DFT-PBE gives a WMo(010) slab (Cmmm, #65) (9.0 Å film) a mean nearest-neighbor separation of 2.683 Å, an extent of the slab's atomic coordinates along the surface normal of 6.630 Å and a shortest nearest-neighbor distance of 2.667 Å.
DFT-PBEsol gives a RuCoGeSi(001) slab (P2_1, #4) (9.4 Å film) a mean nearest-neighbor separation of 2.339 Å, an extent of the slab's atomic coordinates along the surface normal of 8.539 Å and a shortest nearest-neighbor distance of 2.259 Å.
r2SCAN+D3(BJ) predicts that an atomically thin sheet of In4Ga2TeSe5 (Cm, #8) (1 layer) has a mean nearest-neighbor separation of 2.582 Å, a thickness between the outermost atoms of 5.437 Å, a unit cell dimension a of 3.977 Å and a b of 20.63 Å.
DFT-PBEsol predicts that a FeMo2(11-20) slab (P-3m1, #164) (10.9 Å film) has a mean nearest-neighbor separation of 2.575 Å, an extent of the slab's atomic coordinates along the surface normal of 8.606 Å and a shortest nearest-neighbor distance of 2.575 Å.